Calculated properties

## trigonal HgCdTe2 (space group P3m1)
LDA results
electronic density of states near the Fermi level (within about 0.2 eV): 0.586 states/eV per atom

## Mg3Ca (space group Fm-3m), on the lattice of Mg3La
r²SCAN-L results
electronic density of states near the Fermi level (within about 0.2 eV): 0.564 states/eV per atom
average electron speed at the Fermi level: 6.366 10⁵ m/s

## orthorhombic Sc2HfTe4 (space group Cmmm), biaxially strained by +1% in the (001) plane
r2SCAN results
electronic density of states near the Fermi level (within about 0.2 eV): 0.610 states/eV per atom
strain energy per atom: 1.877 meV per atom
⟨σ∥⟩ (tension positive): 1.042 GPa

## hexagonal YAlSi (space group P-6m2)
GAM results
remark: doubtful: it relaxed to a cell whose proportions differ from the given one's by over 8%
electronic density of states near the Fermi level (within about 0.2 eV): 0.143 states/eV per atom
directionally averaged bare plasma frequency: 2.615 eV
Drude ħω_p (ab-plane component): 2.702 eV
ħω_p,c: 2.433 eV
bulk resistivity × MFP, directional mean: 48.08 10⁻¹⁶ Ω m²
in-plane ρ0 × λ (⊥ c): 46.43 10⁻¹⁶ Ω m²